First-principles data

Calculations on MnWVTi [#216] with DFT (PBEsol) (remark: without LO-TO splitting) yield a top zone-centre optical mode of 304 cm⁻¹.
Calculations on Al4Fe5Si [#123] with DFT (PBEsol) (remark: doubtful; without LO-TO splitting) yield a top zone-centre optical mode of 373 cm⁻¹.
With r2SCAN meta-GGA, we obtain for Mn3Ti2Si [#194] (remark: without LO-TO splitting) a top zone-centre optical mode of 472 cm⁻¹.
With rigid-ion Morse (force field), we obtain for Mg2GeSi2O8 [#12] (remark: without LO-TO splitting) a top zone-centre optical mode of 945 cm⁻¹.
Calculations on CuIrMg4 [#123] with PET-OMat-S (machine-learned potential) (remark: without LO-TO splitting) yield a top zone-centre optical mode of 342 cm⁻¹.
With PET-MAD-S 1.6 (machine-learned potential), we obtain for AuRa2O3 [#71] (remark: without LO-TO splitting) a top zone-centre optical mode of 451 cm⁻¹.
Calculations on AlPd2Zr2Sb [#122] with DFT (PBEsol) (remark: without LO-TO splitting) yield a top zone-centre optical mode of 293 cm⁻¹.
Calculations on CaLi2Br4 [#12] with PET-MAD-S 1.6+D3(BJ) (machine-learned potential) (remark: without LO-TO splitting) yield a top zone-centre optical mode of 359 cm⁻¹.
With EAM (force field), we obtain for Ag4Au [#139] (remark: without LO-TO splitting) a top zone-centre optical mode of 163 cm⁻¹.
Calculations on TiHf3S8 [#166] with rVV10 (remark: without LO-TO splitting) yield a top zone-centre optical mode of 329 cm⁻¹.
With DFT (PBEsol), we obtain for NaSrBi [P-62m] (remark: without LO-TO splitting) a top zone-centre optical mode of 192 cm⁻¹.
With SevenNet-l3i5 (machine-learned potential), we obtain for GaZn2Sc3 [#123] (remark: without LO-TO splitting) a top zone-centre optical mode of 181 cm⁻¹.
With SevenNet-l3i5 (machine-learned potential), we obtain for BiSn6Ni [#12] (remark: without LO-TO splitting) a top zone-centre optical mode of 218 cm⁻¹.
With DFT (PBEsol), we obtain for Bi2In3Ca [#15] (remark: without LO-TO splitting) a top zone-centre optical mode of 173 cm⁻¹.
With PET-MAD-S 1.6 (machine-learned potential), we obtain for Ti3ZrGe2 [#107] (remark: without LO-TO splitting) a top zone-centre optical mode of 323 cm⁻¹.
Calculations on BaLaPd2Ga2 [P-3m1] with MACE-MPA-0 (machine-learned potential) (remark: without LO-TO splitting) yield a top zone-centre optical mode of 156 cm⁻¹.
Calculations on SnPd5Mg6 [#71] with DFT (PBEsol) (remark: without LO-TO splitting) yield a top zone-centre optical mode of 303 cm⁻¹.
With PET-MAD-S 1.6 (machine-learned potential), we obtain for SrIrCuZn [R3m] (remark: without LO-TO splitting) a top zone-centre optical mode of 237 cm⁻¹.
With DFT (PBEsol), we obtain for Ga2Ag2Ca [#129] (remark: without LO-TO splitting) a top zone-centre optical mode of 213 cm⁻¹.
With PET-OMat-S (machine-learned potential), we obtain for Sn2Pd2La [#12] (remark: without LO-TO splitting) a top zone-centre optical mode of 197 cm⁻¹.
Calculations on V4SbSe8 [#216] with DFT (PBEsol) (remark: without LO-TO splitting) yield a top zone-centre optical mode of 338 cm⁻¹.
Calculations on PtPd2Ag6 [C2/m] with DFT (PBEsol) (remark: without LO-TO splitting) yield a top zone-centre optical mode of 190 cm⁻¹.
With MACE-MPA-0 (machine-learned potential), we obtain for W3V4Ti2 [#164] (remark: without LO-TO splitting) a top zone-centre optical mode of 260 cm⁻¹.
With r2SCAN meta-GGA, we obtain for Bi4CuAu5 [#79] (remark: without LO-TO splitting) a top zone-centre optical mode of 171 cm⁻¹.